First-principles data

Compound, Case, Theory, Remark, Standard free energy change ΔG° at 25 °C [kJ mol⁻¹]
"aqueous conversion of [Mn(C3H4N2)(H2O)5]²⁺ (octahedral, sextet, ligand bound by 1 ring N, protonated at ring N) to [Mn(C3H4N2)(H2O)4]²⁺ (trigonal bipyramidal, sextet, ligand bound by 1 ring N, protonated at ring N)", "balanced by liquid water; ligand, in any protonation state: imidazole", PBE0-D3(BJ)/SMD//B3LYP-D4 with no outer waters, not checked against measurements, 6.8
"aqueous conversion of [MoO3Cl]⁻ (tetrahedral, singlet) to [MoO2Cl(OH)2(H2O)]⁻ (octahedral, singlet)", water gained or lost referenced to the liquid, PBE0-D3(BJ)/SMD//B3LYP-D4 with no outer waters, not checked against measurements, 34.6
"aqueous conversion of [Ru(H2P2O7)(H2O)5]⁺ (octahedral, doublet, ligand bound by 1 phosphoryl O, protonated at phosphoryl O ×2) to [Ru(H2P2O7)(H2O)4]⁺ (octahedral, doublet, ligand bound by 2 phosphoryl O, protonated at phosphoryl O ×2)", "balanced by liquid water; ligand, in any protonation state: pyrophosphate", ωB97M-V/SMD//B3LYP-D4 with no outer waters, not checked against measurements, -17.2
"aqueous conversion of [VO2(C2H3O2)(OH)]⁻ (tetrahedral, singlet, ligand bound by 1 carboxyl O) to [VO2(C2H3O2)(OH)]⁻ (trigonal bipyramidal, singlet, ligand bound by 2 carboxyl O)", "ligand, in any protonation state: acetate", ωB97M-V/SMD//B3LYP-D4 with no outer waters, not checked against measurements, 6.0
"aqueous conversion of [Ni(NH2O)(H2O)5]⁺ (octahedral, triplet, ligand bound by 1 amine N) to [Ni(NH2O)(H2O)4]⁺ (octahedral, triplet, ligand bound by 1 O on N and 1 amine N)", "balanced by liquid water; ligand, in any protonation state: hydroxylamine", ωB97M-V/SMD//B3LYP-D4 with no outer waters, not checked against measurements, 0.5
"the aqueous conversion of [Mn(NH3)4(H2O)2]²⁺ (octahedral, sextet) to [Mn(NH3)4]²⁺ (tetrahedral, sextet)", balanced by liquid water, r2SCAN-D4/SMD//B3LYP-D4 with no outer waters, not checked against measurements, 13.8
"the aqueous conversion of [WO3(H3SiO4)]⁻ (tetrahedral, singlet, ligand bound by 1 O, protonated at O ×3) to [WO2(H3SiO4)(OH)2(H2O)]⁻ (octahedral, singlet, ligand bound by 1 O, protonated at O ×3)", "balanced by liquid water; ligand, in any protonation state: silicate", r2SCAN-D4/SMD//B3LYP-D4 with no outer waters, not checked against measurements, 16.2
"aqueous conversion of [Bi(C3H4N2)(OH)(H2O)5]²⁺ (distorted pentagonal bipyramidal, singlet, ligand bound by 1 ring N, protonated at ring N) to [Bi(C3H4N2)(OH)(H2O)4]²⁺ (pentagonal pyramidal, singlet, ligand bound by 1 ring N, protonated at ring N)", "balanced by liquid water; ligand, in any protonation state: imidazole", ωB97M-V/SMD//B3LYP-D4 with no outer waters, not checked against measurements, -9.5
"aqueous conversion of [VO(H3SiO4)(OH)2] (tetrahedral, singlet, ligand bound by 1 O, protonated at O ×3) to [VO2(H3SiO4)(H2O)3] (octahedral, singlet, ligand bound by 1 O, protonated at O ×3)", "balanced by liquid water; ligand, in any protonation state: silicate", r2SCAN-D4/SMD//B3LYP-D4 with no outer waters, not checked against measurements, 34.5
"aqueous conversion of [Cu(C5HF6O2)(H2O)2] (tetrahedral, singlet, ligand bound by 2 carbonyl O) to [Cu(C5HF6O2)(H2O)] (trigonal planar, singlet, ligand bound by 2 carbonyl O)", "balanced by liquid water; ligand, in any protonation state: hexafluoroacetylacetonate", ωB97M-V/SMD//B3LYP-D4 with 12 explicit outer waters and a learned potential's vibrations, not checked against measurements; unsure by about 10 kJ/mol, 8.0
"aqueous conversion of [Ge(HO2)2(OH)4]²⁻ (octahedral, singlet, ligand bound by 2 O, protonated at O ×2) to [GeO(HO2)2(OH)2]²⁻ (trigonal bipyramidal, singlet, ligand bound by 2 O, protonated at O ×2)", "balanced by liquid water; ligand, in any protonation state: peroxide", PBE0-D3(BJ)/SMD//B3LYP-D4 with no outer waters, not checked against measurements, 15.7
"aqueous conversion of [CeCl(H2O)7]³⁺ (square antiprismatic, singlet) to [CeCl(H2O)9]³⁺ (bicapped square antiprismatic, singlet)", water gained or lost referenced to the liquid, PBE0-D3(BJ)/SMD//B3LYP-D4 with no outer waters, not checked against measurements, 45.7
"aqueous conversion of [Fe(C2H2N3)(H2O)5]⁺ (octahedral, quintet, ligand bound by 1 ring N) to [Fe(C2H3N3)(OH)(H2O)4]⁺ (octahedral, quintet, ligand bound by 1 ring N, protonated at ring N)", "balanced by liquid water; ligand, in any protonation state: 1,2,4-triazole", LC-ωPBE-D3(BJ)/SMD//B3LYP-D4 with no outer waters, not checked against measurements, 8.7
"aqueous conversion of [Bi(C6H4O2)(H2O)3]⁺ (roughly square pyramidal, singlet, ligand bound by 2 phenolic O) to [Bi(C6H4O2)(H2O)4]⁺ (octahedral, singlet, ligand bound by 2 phenolic O)", "balanced by liquid water; ligand, in any protonation state: catecholate", PBE0-D3(BJ)/SMD//B3LYP-D4 with no outer waters, not checked against measurements, 6.5
"aqueous conversion of [In(C2H7NO)(OH)(H2O)3]²⁺ (distorted octahedral, singlet, ligand bound by 1 alcohol OH and 1 amine N, protonated at coordinated alcohol O) to [In(C2H7NO)(OH)(H2O)4]²⁺ (octahedral, singlet, ligand bound by 1 amine N, protonated at alcohol O)", "balanced by liquid water; ligand, in any protonation state: ethanolamine", ωB97M-V/SMD//B3LYP-D4 with no outer waters, not checked against measurements, 15.1
"the aqueous conversion of [Cu(NO2)(H2O)3] (roughly tetrahedral, singlet, ligand bound by 1 N) to [Cu(NO2)(H2O)2] (T-shaped, singlet, ligand bound by 1 N)", "balanced by liquid water; ligand, in any protonation state: nitrite", ωB97M-V/SMD//B3LYP-D4 with no outer waters, not checked against measurements, -2.9
"aqueous conversion of [Si(C2H3O2)2(OH)2] (tetrahedral, singlet, ligand bound by 2 carboxyl O) to [Si(C2H3O2)2(OH)2(H2O)] (trigonal bipyramidal, singlet, ligand bound by 2 carboxyl O)", "balanced by liquid water; ligand, in any protonation state: acetate", PBE0-D3(BJ)/SMD//B3LYP-D4 with no outer waters, not checked against measurements, 12.7
"the aqueous conversion of [WO2(C3H3O4)(OH)(H2O)] (distorted octahedral, singlet, ligand bound by 2 carboxyl O, protonated at carboxyl O) to [WO2(C3H3O4)(OH)(H2O)] (octahedral, singlet, ligand bound by 2 carboxyl O, protonated at carboxyl O)", "ligand, in any protonation state: malonate", LC-ωPBE-D3(BJ)/SMD//B3LYP-D4 with no outer waters, not checked against measurements, 11.9
"aqueous conversion of [Co(H2O2)(O2)(H2O)4]⁺ (octahedral, quintet, ligand bound by 1 O and 1 OH, protonated at O and coordinated O) to [Co(HO2)2(H2O)4]⁺ (octahedral, singlet, ligand bound by 2 O, protonated at O ×2)", "balanced by liquid water; ligand, in any protonation state: peroxide", r2SCAN-D4/SMD//B3LYP-D4 with no outer waters, "not checked against measurements; a ligand is largely a radical, so the oxidation state is only formal", -6.2
"the aqueous conversion of [Hf(OH)5(H2O)]⁻ (octahedral, singlet) to [Hf(OH)5(H2O)2]⁻ (pentagonal bipyramidal, singlet)", balanced by liquid water, r2SCAN-D4/SMD//B3LYP-D4 with no outer waters, not checked against measurements, 27.6
"the aqueous conversion of [Fe(C7H3NO4)(H2O)3]⁺ (distorted octahedral, sextet, ligand bound by 2 carboxyl O and 1 ring N) to [Fe(C7H3NO4)(H2O)4]⁺ (pentagonal bipyramidal, sextet, ligand bound by 2 carboxyl O and 1 ring N)", "balanced by liquid water; ligand, in any protonation state: dipicolinate", LC-ωPBE-D3(BJ)/SMD//B3LYP-D4 with no outer waters, not checked against measurements, 18.6
"aqueous conversion of [CeBr(H2O)8]²⁺ (tricapped trigonal prismatic, doublet) to [CeBr(H2O)6]²⁺ (pentagonal bipyramidal, doublet)", water gained or lost referenced to the liquid, PBE0-D3(BJ)/SMD//B3LYP-D4 with no outer waters, not checked against measurements, 10.1
"aqueous conversion of [Ga(H2P2O7)(H2O)4]⁺ (octahedral, singlet, ligand bound by 2 phosphoryl O, protonated at phosphoryl O ×2) to [Ga(H2P2O7)(H2O)5]⁺ (octahedral, singlet, ligand bound by 1 phosphoryl O, protonated at phosphoryl O ×2)", "balanced by liquid water; ligand, in any protonation state: pyrophosphate", ωB97M-V/SMD//B3LYP-D4 with no outer waters, not checked against measurements, 14.5
"aqueous conversion of [Zn(NH3)2(OH)(H2O)2]⁺ (trigonal bipyramidal, singlet) to [Zn(NH3)2(OH)(H2O)]⁺ (tetrahedral, singlet)", water gained or lost referenced to the liquid, PBE0-D3(BJ)/SMD//B3LYP-D4 with no outer waters, not checked against measurements, -9.5
"aqueous conversion of [Ge(C3H3O4)(OH)3] (tetrahedral, singlet, ligand bound by 1 carboxyl O, protonated at carboxyl O) to [Ge(C3H2O4)(OH)2(H2O)] (trigonal bipyramidal, singlet, ligand bound by 2 carboxyl O)", "balanced by liquid water; ligand, in any protonation state: malonate", PBE0-D3(BJ)/SMD//B3LYP-D4 with no outer waters, not checked against measurements, 12.3
"aqueous conversion of [TiF(OH)(H2O)4]²⁺ (octahedral, singlet) to [TiF(OH)(H2O)5]²⁺ (pentagonal bipyramidal, singlet)", water gained or lost referenced to the liquid, r2SCAN-D4/SMD//B3LYP-D4 with no outer waters, not checked against measurements, 24.5
"the aqueous conversion of [Ga(C6H6O7)(H2O)4]⁺ (octahedral, singlet, ligand bound by 1 alcohol O and 1 carboxyl O, protonated at carboxyl O ×2) to [Ga(C6H7O7)(OH)(H2O)3]⁺ (octahedral, singlet, ligand bound by 1 alcohol OH and 1 carboxyl O, protonated at carboxyl O ×2 and coordinated alcohol O)", "balanced by liquid water; ligand, in any protonation state: citrate", LC-ωPBE-D3(BJ)/SMD//B3LYP-D4 with no outer waters, not checked against measurements, 14.2
"aqueous conversion of [Al(C4H3O6)(H2O)3] (octahedral, singlet, ligand bound by 1 alcohol O and 2 carboxyl O, protonated at alcohol O) to [Al(C4H4O6)(OH)(H2O)2] (octahedral, singlet, ligand bound by 1 alcohol OH and 2 carboxyl O, protonated at alcohol O and coordinated alcohol O)", "balanced by liquid water; ligand, in any protonation state: L-tartrate", r2SCAN-D4/SMD//B3LYP-D4 with no outer waters, not checked against measurements, 10.0
"the aqueous conversion of [Co(C2F3O2)(H2O)5]⁺ (octahedral, quartet, ligand bound by 1 carboxyl O) to [Co(C2F3O2)(H2O)4]⁺ (octahedral, quartet, ligand bound by 2 carboxyl O)", "balanced by liquid water; ligand, in any protonation state: trifluoroacetate", ωB97M-V/SMD//B3LYP-D4 with no outer waters, not checked against measurements, 8.7
"aqueous conversion of [Ni(H2O)6]³⁺ (octahedral, doublet) to [Ni(H2O)6]³⁺ (octahedral, quartet)", -, r2SCAN-D4/SMD//B3LYP-D4 with no outer waters, not checked against measurements, 39.4
"the aqueous conversion of [CdF2(H2O)4] (distorted octahedral, singlet) to [CdF2(H2O)3] (trigonal bipyramidal, singlet)", balanced by liquid water, r2SCAN-D4/SMD//B3LYP-D4 with no outer waters, not checked against measurements, 1.8
"aqueous conversion of [Sn(C3H4N2)(OH)(H2O)]⁺ (distorted trigonal pyramidal, singlet, ligand bound by 1 ring N, protonated at ring N) to [Sn(C3H4N2)(OH)(H2O)2]⁺ (seesaw, singlet, ligand bound by 1 ring N, protonated at ring N)", "balanced by liquid water; ligand, in any protonation state: imidazole", LC-ωPBE-D3(BJ)/SMD//B3LYP-D4 with no outer waters, not checked against measurements, 3.8